First-principles data

| Compound | Symmetry | Case | Functional | Remark | Result |
|---|---|---|---|---|---|
| Y$_{2}$PtSi | - | (001)-oriented film, thickness t ≈ 7 Å (ordered-cell indices), La substitution at the outermost Y sites | HSE06 | - | density of states N(E) averaged over approximately E$_{F}$ ± 0.2 eV 0.196 states/eV per atom |
| LaRhNiP$_{2}$ | P4/nmm | (100) surface plane, slab thickness = 10.2 Å | PBEsol | - | density of states N(E) averaged over approximately E$_{F}$ ± 0.2 eV 0.480 states/eV per atom |
| SrMgZn | P-6m2 | (11-20) surface plane, slab thickness = 4.8 Å | r2SCAN | doubtful | density of states N(E) averaged over approximately E$_{F}$ ± 0.2 eV 0.886 states/eV per atom |
| PdCu3 | I4/mmm | (100) surface, 7.4 Å film | PBEsol | - | density of states N(E) averaged over approximately E$_{F}$ ± 0.2 eV 0.361 states/eV per atom |
| CaZn3Ga | I4mm | - | WC | - | density of states N(E) averaged over approximately E$_{F}$ ± 0.2 eV 0.411 states/eV per atom |
| Pt$_{2}$GeSi$_{2}$ | P2$_{1}$/m | (010) surface plane, slab thickness = 3.6 Å | TM | doubtful | density of states N(E) averaged over approximately E$_{F}$ ± 0.2 eV 0.296 states/eV per atom |
| TiCoNi$_{2}$Al$_{2}$ | Cmmm | (010) surface plane, slab thickness = 18.6 Å | optPBE-vdW | - | density of states N(E) averaged over approximately E$_{F}$ ± 0.2 eV 0.501 states/eV per atom |
| In$_{3}$Sb$_{2}$ | P-3m1 | (10-10) surface plane, slab thickness = 8.5 Å | r2SCAN+SOC | - | density of states N(E) averaged over approximately E$_{F}$ ± 0.2 eV 0.389 states/eV per atom |
| Sc5Co | C2/m | (110) surface, 12.4 Å film | vdW-DF2 | - | density of states N(E) averaged over approximately E$_{F}$ ± 0.2 eV 1.517 states/eV per atom |
| 1T-CrTe$_{2}$ | - | isolated sheet, 1-layer-thick film | r2SCAN+rVV10 | - | density of states N(E) averaged over approximately E$_{F}$ ± 0.2 eV 0.418 states/eV per atom; spin polarisation of the electronic states near the Fermi level 50.36 %; maximum local spin moment 3.041 μ_B |
| WRuCu$_{2}$Al$_{6}$ | Amm2 | (010) surface plane, slab thickness = 8.5 Å | PBEsol | - | density of states N(E) averaged over approximately E$_{F}$ ± 0.2 eV 0.474 states/eV per atom |
| La$_{2}$Zr$_{3}$Zn$_{2}$ | - | (11-20)-oriented film, ~8 Å thick, indexed on the ordered crystal's axes | BEEF-vdW | - | density of states N(E) averaged over approximately E$_{F}$ ± 0.2 eV 1.188 states/eV per atom |